Relaxed structures from a DFT study of these cases:
- atomic O on the Si-terminated ZrSi2(021) surface; axes c < a < b, 1.6 O atoms/nm²
- subsurface interstitial O under the Si-terminated ZrSi2(021) surface; axes c < a < b, 1.6 O atoms/nm²
- inward diffusion of O at the Si-terminated ZrSi2(021) surface; axes c < a < b, 1.6 O atoms/nm²
- outward diffusion of O at the Si-terminated ZrSi2(021) surface; axes c < a < b, 1.6 O atoms/nm²
- the transition state for diffusion of O into the Si-terminated ZrSi2(021) surface; axes c < a < b, 1.6 O atoms/nm²

They can include metastable forms, forms that only their symmetry keeps from distorting, and reference structures, such as a clean host or a free molecule. Many lattices were held, and may come from another functional. Learned potentials proposed many of the starting structures, and made any amorphous part.

A slab (1 O, 32 Si and 16 Zr atoms), relaxed in rev-vdW-DF2 with the first 16 atoms held:
49
Lattice="8.4584 0 0 -1.6152 7.2137 0 0 0 25.7" pbc="T T F"
Si 7.926 1.775 5.5
Si 7.119 5.381 5.5
Si 4.59 1.028 5.852
Si 3.782 4.634 5.852
Zr 1.922 0.43 6.544
Zr 1.115 4.037 6.544
Zr 6.049 3.248 6.8
Zr 5.241 6.855 6.8
Si 3.381 2.651 7.493
Si 2.574 6.258 7.493
Si 0.045 1.904 7.844
Si -0.763 5.511 7.844
Si 6.331 1.417 8.789
Si 5.524 5.024 8.789
Si 2.995 0.67 9.141
Si 2.187 4.277 9.141
Zr 0.324 0.072 9.845
Zr -0.484 3.68 9.845
Zr 4.46 2.895 10.14
Zr 3.654 6.499 10.141
Si 1.798 2.298 10.796
Si 0.991 5.905 10.797
Si 6.897 1.544 11.134
Si 6.087 5.154 11.135
Si 4.748 1.065 12.122
Si 3.95 4.674 12.139
Si 1.395 0.312 12.455
Si 0.586 3.923 12.464
Zr 6.381 3.324 13.112
Zr 5.584 6.937 13.127
Zr 2.875 2.533 13.41
Zr 2.068 6.156 13.41
Si 0.2 1.94 14.102
Si -0.604 5.549 14.101
Si 5.346 1.2 14.474
Si 4.596 4.821 14.513
Si 3.154 0.708 15.425
Si 2.443 4.337 15.402
Si 7.384 3.55 15.763
Si 6.622 7.165 15.848
Zr 4.712 2.915 16.448
Zr 3.91 6.597 16.442
Zr 1.248 2.282 16.74
Zr 0.487 5.681 16.732
Si 7.101 1.602 17.317
Si 6.308 5.176 17.321
Si 3.396 0.762 17.761
Si 2.863 4.432 17.843
O 1.207 4.063 18.1

A slab (1 O, 32 Si and 16 Zr atoms), relaxed in rev-vdW-DF2 with the first 16 atoms held:
49
Lattice="8.4584 0 0 -1.6152 7.2137 0 0 0 25.7" pbc="T T F"
Si 7.926 1.775 5.5
Si 7.119 5.381 5.5
Si 4.59 1.028 5.852
Si 3.782 4.634 5.852
Zr 1.922 0.43 6.544
Zr 1.115 4.037 6.544
Zr 6.049 3.248 6.8
Zr 5.241 6.855 6.8
Si 3.381 2.651 7.493
Si 2.574 6.258 7.493
Si 0.045 1.904 7.844
Si -0.763 5.511 7.844
Si 6.331 1.417 8.789
Si 5.524 5.024 8.789
Si 2.995 0.67 9.141
Si 2.187 4.277 9.141
Zr 0.324 0.073 9.847
Zr -0.481 3.679 9.845
Zr 4.456 2.892 10.148
Zr 3.653 6.501 10.143
Si 1.797 2.3 10.793
Si 0.99 5.905 10.792
Si 6.893 1.545 11.135
Si 6.092 5.153 11.135
Si 4.748 1.061 12.129
Si 3.944 4.676 12.127
Si 0.593 3.921 12.445
Si 1.397 0.314 12.45
Zr 6.387 3.327 13.12
Zr 5.575 6.929 13.124
Zr 2.873 2.541 13.427
Zr 2.056 6.143 13.423
Si 0.201 1.941 14.075
Si -0.603 5.55 14.091
Si 5.367 1.204 14.482
Si 4.531 4.803 14.477
Si 3.188 0.703 15.414
Si 2.38 4.337 15.427
Si 7.423 3.525 15.753
Si 6.593 7.194 15.757
Zr 4.715 2.935 16.425
Zr 3.879 6.572 16.462
Zr 1.27 2.178 16.652
Zr 0.404 5.769 16.836
Si 7.125 1.601 17.344
Si 6.187 5.171 17.262
Si 3.438 0.798 17.745
Si 2.635 4.352 17.759
O -0.993 5.454 18.291

A slab (1 O, 32 Si and 16 Zr atoms), relaxed in rev-vdW-DF2 with the first 16 atoms held:
49
Lattice="8.4584 0 0 -1.6152 7.2137 0 0 0 25.7" pbc="T T F"
Si 7.926 1.775 5.5
Si 7.119 5.381 5.5
Si 4.59 1.028 5.852
Si 3.782 4.634 5.852
Zr 1.922 0.43 6.544
Zr 1.115 4.037 6.544
Zr 6.049 3.248 6.8
Zr 5.241 6.855 6.8
Si 3.381 2.651 7.493
Si 2.574 6.258 7.493
Si 0.045 1.904 7.844
Si -0.763 5.511 7.844
Si 6.331 1.417 8.789
Si 5.524 5.024 8.789
Si 2.995 0.67 9.141
Si 2.187 4.277 9.141
Zr 0.325 0.07 9.847
Zr -0.488 3.681 9.849
Zr 4.456 2.894 10.162
Zr 3.649 6.499 10.169
Si 1.804 2.3 10.771
Si 0.999 5.906 10.764
Si 6.875 1.537 11.137
Si 6.072 5.15 11.133
Si 4.753 1.064 12.175
Si 3.952 4.674 12.191
Si 1.419 0.264 12.42
Si 0.581 3.973 12.416
Zr 6.366 3.337 13.142
Zr 5.586 6.915 13.133
Zr 2.901 2.542 13.451
Zr 2.05 6.139 13.469
Si 0.08 1.914 13.714
Si -0.607 5.544 14.117
Si 5.435 1.203 14.555
Si 4.674 4.85 14.601
O 1.221 2.192 14.888
Si 3.327 0.685 15.509
Si 2.512 4.406 15.489
Si 7.346 3.603 15.928
Si 6.599 7.088 15.915
Zr 4.688 2.95 16.536
Zr 3.941 6.562 16.553
Zr 0.469 5.777 16.66
Zr 1.3 2.175 16.914
Si 7.153 1.59 17.317
Si 6.309 5.197 17.432
Si 3.475 0.732 17.841
Si 2.632 4.423 17.819

A slab (1 O, 32 Si and 16 Zr atoms), relaxed in rev-vdW-DF2 with the first 16 atoms held:
49
Lattice="8.4584 0 0 -1.6152 7.2137 0 0 0 25.7" pbc="T T F"
Si 7.926 1.775 5.5
Si 7.119 5.381 5.5
Si 4.59 1.028 5.852
Si 3.782 4.634 5.852
Zr 1.922 0.43 6.544
Zr 1.115 4.037 6.544
Zr 6.049 3.248 6.8
Zr 5.241 6.855 6.8
Si 3.381 2.651 7.493
Si 2.574 6.258 7.493
Si 0.045 1.904 7.844
Si -0.763 5.511 7.844
Si 6.331 1.417 8.789
Si 5.524 5.024 8.789
Si 2.995 0.67 9.141
Si 2.187 4.277 9.141
Zr 0.324 0.073 9.844
Zr -0.487 3.68 9.858
Zr 4.46 2.892 10.127
Zr 3.653 6.501 10.127
Si 1.802 2.298 10.784
Si 0.989 5.906 10.776
Si 6.905 1.555 11.149
Si 6.097 5.148 11.147
Si 4.748 1.06 12.093
Si 3.928 4.672 12.09
Si 1.385 0.317 12.484
Si 0.557 3.914 12.512
Zr 5.559 6.929 13.138
Zr 6.359 3.32 13.178
Zr 2.885 2.536 13.404
Zr 2.053 6.152 13.383
Si 0.259 1.899 14.085
Si -0.582 5.609 14.096
Si 5.256 1.108 14.445
Si 4.383 4.848 14.442
O 6.526 3.357 15.292
Si 3.135 0.69 15.412
Si 2.247 4.31 15.375
Si 6.603 7.16 15.776
Zr 4.669 2.951 16.423
Zr 3.898 6.555 16.472
Zr 1.3 2.152 16.706
Si 7.405 3.55 16.707
Zr 0.474 5.826 16.732
Si 7.19 1.299 17.575
Si 6.229 5.471 17.566
Si 2.63 4.367 17.709
Si 3.458 0.797 17.755

A slab (1 O, 32 Si and 16 Zr atoms), relaxed in rev-vdW-DF2 with the first 16 atoms held:
49
Lattice="8.4584 0 0 -1.6152 7.2137 0 0 0 25.7" pbc="T T F"
Si 7.926 1.775 5.5
Si 7.119 5.381 5.5
Si 4.59 1.028 5.852
Si 3.782 4.634 5.852
Zr 1.922 0.43 6.544
Zr 1.115 4.037 6.544
Zr 6.049 3.248 6.8
Zr 5.241 6.855 6.8
Si 3.381 2.651 7.493
Si 2.574 6.258 7.493
Si 0.045 1.904 7.844
Si -0.763 5.511 7.844
Si 6.331 1.417 8.789
Si 5.524 5.024 8.789
Si 2.995 0.67 9.141
Si 2.187 4.277 9.141
Zr 0.327 0.063 9.844
Zr -0.481 3.677 9.848
Zr 3.646 6.518 10.131
Zr 4.461 2.883 10.161
Si 1.805 2.297 10.807
Si 0.985 5.905 10.796
Si 6.897 1.535 11.128
Si 6.083 5.122 11.133
Si 3.896 4.729 12.063
Si 4.786 1.048 12.203
Si 1.411 0.311 12.461
Si 0.58 3.907 12.463
Zr 6.4 3.259 13.14
Zr 5.621 6.913 13.064
Zr 2.862 2.578 13.444
Zr 2.031 6.128 13.425
Si 0.214 1.928 14.082
Si -0.657 5.529 14.126
O 4.666 3.45 14.494
Si 5.539 1.01 14.639
Si 4.434 5.126 14.553
Si 3.251 0.689 15.438
Si 2.234 4.397 15.478
Si 7.44 3.52 15.858
Si 6.588 7.161 15.86
Zr 4.698 2.882 16.578
Zr 1.27 2.154 16.661
Zr 0.405 5.805 16.7
Zr 3.848 6.51 16.698
Si 6.264 5.149 17.309
Si 7.136 1.581 17.404
Si 3.357 0.734 17.805
Si 2.555 4.325 17.821

A slab (1 O, 32 Si and 16 Zr atoms), relaxed in rev-vdW-DF2 with the first 16 atoms held:
49
Lattice="8.4584 0 0 -1.6152 7.2137 0 0 0 25.7" pbc="T T F"
Si 7.926 1.775 5.5
Si 7.119 5.381 5.5
Si 4.59 1.028 5.852
Si 3.782 4.634 5.852
Zr 1.922 0.43 6.544
Zr 1.115 4.037 6.544
Zr 6.049 3.248 6.8
Zr 5.241 6.855 6.8
Si 3.381 2.651 7.493
Si 2.574 6.258 7.493
Si 0.045 1.904 7.844
Si -0.763 5.511 7.844
Si 6.331 1.417 8.789
Si 5.524 5.024 8.789
Si 2.995 0.67 9.141
Si 2.187 4.277 9.141
Zr -0.483 3.691 9.837
Zr 0.319 0.076 9.852
Zr 4.459 2.886 10.148
Zr 3.657 6.497 10.14
Si 1 5.945 10.735
Si 1.792 2.309 10.833
Si 6.875 1.535 11.139
Si 6.081 5.136 11.131
Si 3.933 4.669 12.138
Si 4.77 1.036 12.164
Si 1.415 0.268 12.431
Si 0.66 4 12.362
Zr 6.3 3.334 13.132
Zr 5.545 6.859 13.141
Zr 2.972 2.492 13.435
Zr 2.046 6.119 13.433
O -0.097 2.867 13.451
Si -0.645 5.578 14.118
Si 0.471 1.5 14.272
Si 4.516 4.78 14.539
Si 5.453 1.188 14.56
Si 3.233 0.686 15.447
Si 2.341 4.252 15.421
Si 6.521 7.074 15.939
Si 7.307 3.565 16.075
Zr 4.65 2.91 16.504
Zr 3.861 6.499 16.522
Zr 0.431 5.746 16.668
Zr 1.25 2.117 16.772
Si 7.059 1.519 17.408
Si 6.262 5.197 17.503
Si 3.392 0.707 17.784
Si 2.579 4.341 17.767

A slab (1 O, 32 Si and 16 Zr atoms), relaxed in rev-vdW-DF2 with the first 16 atoms held:
49
Lattice="8.4584 0 0 -1.6152 7.2137 0 0 0 25.7" pbc="T T F"
Si 7.926 1.775 5.5
Si 7.119 5.381 5.5
Si 4.59 1.028 5.852
Si 3.782 4.634 5.852
Zr 1.922 0.43 6.544
Zr 1.115 4.037 6.544
Zr 6.049 3.248 6.8
Zr 5.241 6.855 6.8
Si 3.381 2.651 7.493
Si 2.574 6.258 7.493
Si 0.045 1.904 7.844
Si -0.763 5.511 7.844
Si 6.331 1.417 8.789
Si 5.524 5.024 8.789
Si 2.995 0.67 9.141
Si 2.187 4.277 9.141
Zr 0.345 0.053 9.844
Zr -0.494 3.673 9.86
Zr 3.664 6.509 10.086
Zr 4.437 2.939 10.161
Si 1.765 2.308 10.801
Si 0.982 5.892 10.822
Si 7.006 1.477 11.131
Si 6.072 5.15 11.162
Si 4.896 0.722 12.228
Si 3.896 4.852 12.168
O 4.591 2.366 12.27
Si 1.422 0.327 12.475
Si 0.555 3.916 12.49
Zr 6.39 3.281 13.173
Zr 5.631 6.929 13.17
Zr 2.807 2.61 13.464
Zr 1.997 6.125 13.521
Si 0.201 1.931 14.142
Si -0.634 5.53 14.153
Si 4.566 4.827 14.555
Si 5.571 1.138 14.733
Si 3.281 0.742 15.467
Si 2.4 4.329 15.499
Si 7.423 3.567 15.865
Si 6.618 7.149 15.906
Zr 4.72 2.956 16.519
Zr 3.898 6.519 16.615
Zr 1.283 2.169 16.692
Zr 0.473 5.795 16.725
Si 7.133 1.605 17.389
Si 6.335 5.174 17.405
Si 3.416 0.776 17.82
Si 2.602 4.345 17.833

A slab (1 O, 32 Si and 16 Zr atoms), relaxed in rev-vdW-DF2 with the first 16 atoms held:
49
Lattice="8.4584 0 0 -1.6152 7.2137 0 0 0 25.7" pbc="T T F"
Si 7.926 1.775 5.5
Si 7.119 5.381 5.5
Si 4.59 1.028 5.852
Si 3.782 4.634 5.852
Zr 1.922 0.43 6.544
Zr 1.115 4.037 6.544
Zr 6.049 3.248 6.8
Zr 5.241 6.855 6.8
Si 3.381 2.651 7.493
Si 2.574 6.258 7.493
Si 0.045 1.904 7.844
Si -0.763 5.511 7.844
Si 6.331 1.417 8.789
Si 5.524 5.024 8.789
Si 2.995 0.67 9.141
Si 2.187 4.277 9.141
Zr 0.334 0.068 9.819
Zr -0.495 3.679 9.832
Zr 4.459 2.877 10.164
Zr 3.649 6.503 10.17
Si 1.778 2.358 10.755
Si 1.002 5.843 10.753
Si 6.932 1.547 11.146
Si 6.097 5.15 11.148
Si 4.864 1.082 12.188
Si 3.994 4.663 12.171
Si 1.061 0.5 12.321
Si 0.566 3.988 12.476
O 2.567 0.515 12.995
Zr 6.395 3.33 13.157
Zr 5.584 6.911 13.194
Zr 2.872 2.591 13.465
Zr 2.143 6.072 13.492
Si 0.15 1.996 14.153
Si -0.63 5.487 14.157
Si 5.419 1.222 14.571
Si 4.615 4.791 14.578
Si 2.457 4.317 15.501
Si 3.312 0.744 15.557
Si 7.444 3.585 15.867
Si 6.623 7.176 15.877
Zr 4.768 2.962 16.582
Zr 3.95 6.556 16.555
Zr 1.316 2.158 16.685
Zr 0.509 5.81 16.688
Si 7.162 1.612 17.381
Si 6.368 5.221 17.402
Si 2.637 4.367 17.825
Si 3.478 0.772 17.881

A slab (1 O, 32 Si and 16 Zr atoms), relaxed in rev-vdW-DF2 with the first 16 atoms held:
49
Lattice="8.4584 0 0 -1.6152 7.2137 0 0 0 25.7" pbc="T T F"
Si 7.926 1.775 5.5
Si 7.119 5.381 5.5
Si 4.59 1.028 5.852
Si 3.782 4.634 5.852
Zr 1.922 0.43 6.544
Zr 1.115 4.037 6.544
Zr 6.049 3.248 6.8
Zr 5.241 6.855 6.8
Si 3.381 2.651 7.493
Si 2.574 6.258 7.493
Si 0.045 1.904 7.844
Si -0.763 5.511 7.844
Si 6.331 1.417 8.789
Si 5.524 5.024 8.789
Si 2.995 0.67 9.141
Si 2.187 4.277 9.141
Zr -0.482 3.677 9.847
Zr 0.322 0.074 9.854
Zr 4.46 2.891 10.142
Zr 3.652 6.504 10.144
Si 1.796 2.297 10.807
Si 0.982 5.905 10.804
Si 6.888 1.547 11.131
Si 6.08 5.145 11.133
Si 4.745 1.067 12.132
Si 3.927 4.664 12.118
Si 1.4 0.338 12.447
Si 0.596 3.932 12.43
Zr 6.401 3.327 13.13
Zr 5.57 6.932 13.103
Zr 2.868 2.541 13.44
Zr 2.059 6.139 13.403
Si 0.192 1.963 14.122
Si -0.601 5.529 14.146
Si 5.36 1.22 14.502
Si 4.534 4.823 14.467
Si 3.184 0.669 15.404
Si 2.4 4.355 15.446
Si 6.64 7.205 15.582
Si 7.143 3.704 15.762
Zr 4.614 3.004 16.445
Zr 3.893 6.577 16.41
Zr 1.328 2.102 16.731
Zr 0.417 5.747 16.739
O -0.173 3.536 16.996
Si 6.019 5.137 17.47
Si 3.537 0.77 17.74
Si 2.7 4.476 17.782
Si 7.938 0.207 17.894

A slab (1 O, 32 Si and 16 Zr atoms), relaxed in rev-vdW-DF2 with the first 16 atoms held:
49
Lattice="8.4584 0 0 -1.6152 7.2137 0 0 0 25.7" pbc="T T F"
Si 7.926 1.775 5.5
Si 7.119 5.381 5.5
Si 4.59 1.028 5.852
Si 3.782 4.634 5.852
Zr 1.922 0.43 6.544
Zr 1.115 4.037 6.544
Zr 6.049 3.248 6.8
Zr 5.241 6.855 6.8
Si 3.381 2.651 7.493
Si 2.574 6.258 7.493
Si 0.045 1.904 7.844
Si -0.763 5.511 7.844
Si 6.331 1.417 8.789
Si 5.524 5.024 8.789
Si 2.995 0.67 9.141
Si 2.187 4.277 9.141
Zr 0.322 0.073 9.844
Zr -0.483 3.68 9.847
Zr 4.461 2.893 10.141
Zr 3.651 6.501 10.141
Si 1.794 2.286 10.796
Si 0.984 5.905 10.799
Si 6.893 1.552 11.138
Si 6.088 5.143 11.136
Si 4.746 1.073 12.125
Si 3.946 4.674 12.133
Si 1.391 0.317 12.443
Si 0.584 3.926 12.447
Zr 5.574 6.933 13.099
Zr 6.377 3.327 13.154
Zr 2.866 2.546 13.405
Zr 2.051 6.143 13.42
Si 0.201 1.937 14.07
Si -0.615 5.5 14.135
Si 5.358 1.203 14.484
Si 4.532 4.826 14.497
Si 3.174 0.721 15.401
Si 2.376 4.334 15.413
Si 6.695 7.159 15.642
Si 7.448 3.523 15.888
Zr 4.691 2.945 16.454
Zr 3.879 6.612 16.473
Zr 1.281 2.189 16.652
Zr 0.511 5.84 16.686
O 6.311 4.112 17.227
Si 7.22 1.376 17.281
Si 3.448 0.812 17.749
Si 2.667 4.41 17.747
Si 6.326 5.828 17.657

A slab (1 O, 32 Si and 16 Zr atoms), relaxed in rev-vdW-DF2 with the first 16 atoms held:
49
Lattice="8.4584 0 0 -1.6152 7.2137 0 0 0 25.7" pbc="T T F"
Si 7.926 1.775 5.5
Si 7.119 5.381 5.5
Si 4.59 1.028 5.852
Si 3.782 4.634 5.852
Zr 1.922 0.43 6.544
Zr 1.115 4.037 6.544
Zr 6.049 3.248 6.8
Zr 5.241 6.855 6.8
Si 3.381 2.651 7.493
Si 2.574 6.258 7.493
Si 0.045 1.904 7.844
Si -0.763 5.511 7.844
Si 6.331 1.417 8.789
Si 5.524 5.024 8.789
Si 2.995 0.67 9.141
Si 2.187 4.277 9.141
Zr 0.322 0.073 9.845
Zr -0.487 3.679 9.845
Zr 4.462 2.888 10.141
Zr 3.65 6.506 10.144
Si 1.791 2.301 10.799
Si 0.985 5.901 10.799
Si 6.893 1.544 11.137
Si 6.079 5.151 11.134
Si 3.926 4.666 12.113
Si 4.761 1.068 12.151
Si 1.407 0.307 12.422
Si 0.592 3.92 12.431
Zr 6.377 3.326 13.115
Zr 5.562 6.931 13.126
Zr 2.871 2.532 13.415
Zr 2.058 6.141 13.415
Si 0.201 1.899 14.104
Si -0.629 5.576 14.089
Si 5.395 1.213 14.548
Si 4.504 4.806 14.457
Si 3.221 0.724 15.415
Si 2.358 4.318 15.418
Si 7.523 3.552 15.619
Si 6.664 7.196 15.72
Zr 4.672 3.016 16.509
Zr 0.464 5.802 16.614
Zr 3.976 6.492 16.553
Zr 1.277 2.139 16.667
Si 7.075 1.893 17.477
O 5.226 4.977 17.6
Si 3.491 0.753 17.739
Si 2.448 4.331 17.767
Si 6.804 4.413 17.812

A slab (1 O, 32 Si and 16 Zr atoms), relaxed in rev-vdW-DF2 with the first 16 atoms held:
49
Lattice="8.4584 0 0 -1.6152 7.2137 0 0 0 25.7" pbc="T T F"
Si 7.926 1.775 5.5
Si 7.119 5.381 5.5
Si 4.59 1.028 5.852
Si 3.782 4.634 5.852
Zr 1.922 0.43 6.544
Zr 1.115 4.037 6.544
Zr 6.049 3.248 6.8
Zr 5.241 6.855 6.8
Si 3.381 2.651 7.493
Si 2.574 6.258 7.493
Si 0.045 1.904 7.844
Si -0.763 5.511 7.844
Si 6.331 1.417 8.789
Si 5.524 5.024 8.789
Si 2.995 0.67 9.141
Si 2.187 4.277 9.141
Zr 0.329 0.086 9.863
Zr -0.485 3.671 9.864
Zr 4.452 2.899 10.138
Zr 3.647 6.494 10.131
Si 1.806 2.288 10.817
Si 1.016 5.874 10.82
Si 6.851 1.531 11.1
Si 6.09 5.164 11.129
Si 4.771 1.059 12.139
Si 3.962 4.696 12.147
Si 1.473 0.252 12.441
Si 0.642 3.974 12.442
Zr 6.362 3.398 13.133
Zr 5.624 6.882 13.166
Zr 2.893 2.55 13.412
Zr 2.091 6.141 13.438
O 7.576 1.765 13.674
Si -0.533 5.434 14.159
Si 0.615 1.59 14.345
Si 5.285 1.181 14.495
Si 4.576 4.819 14.525
Si 2.419 4.317 15.448
Si 3.192 0.7 15.457
Si 7.428 3.646 15.974
Si 6.664 7.061 15.976
Zr 4.749 2.942 16.475
Zr 3.943 6.57 16.487
Zr 1.341 2.187 16.797
Zr 0.546 5.779 16.759
Si 7.143 1.593 17.295
Si 6.368 5.185 17.527
Si 3.503 0.775 17.787
Si 2.712 4.393 17.785

A slab (1 O, 32 Si and 16 Zr atoms), relaxed in rev-vdW-DF2 with the first 16 atoms held:
49
Lattice="8.4584 0 0 -1.6152 7.2137 0 0 0 25.7" pbc="T T F"
Si 7.926 1.775 5.5
Si 7.119 5.381 5.5
Si 4.59 1.028 5.852
Si 3.782 4.634 5.852
Zr 1.922 0.43 6.544
Zr 1.115 4.037 6.544
Zr 6.049 3.248 6.8
Zr 5.241 6.855 6.8
Si 3.381 2.651 7.493
Si 2.574 6.258 7.493
Si 0.045 1.904 7.844
Si -0.763 5.511 7.844
Si 6.331 1.417 8.789
Si 5.524 5.024 8.789
Si 2.995 0.67 9.141
Si 2.187 4.277 9.141
Zr 0.329 0.075 9.844
Zr -0.49 3.682 9.845
Zr 4.457 2.89 10.132
Zr 3.649 6.502 10.147
Si 1.797 2.313 10.798
Si 0.999 5.903 10.812
Si 6.892 1.546 11.143
Si 6.082 5.169 11.131
Si 4.748 1.071 12.136
Si 3.977 4.665 12.171
Si 1.429 0.292 12.422
Si 0.609 3.924 12.424
Zr 6.38 3.34 13.1
Zr 5.583 6.943 13.144
Zr 2.857 2.545 13.433
Zr 2.088 6.143 13.441
Si 0.252 1.909 14.149
Si -0.581 5.67 14.06
Si 5.334 1.211 14.51
Si 4.612 4.791 14.563
O 7.617 3.095 14.859
Si 3.2 0.715 15.449
Si 2.399 4.295 15.448
Si 6.649 7.205 15.817
Si 7.447 3.472 16.534
Zr 3.926 6.564 16.484
Zr 4.653 2.939 16.576
Zr 0.496 5.794 16.688
Zr 1.386 2.124 16.866
Si 6.246 5.294 17.359
Si 7.197 1.356 17.578
Si 3.496 0.711 17.801
Si 2.659 4.414 17.779
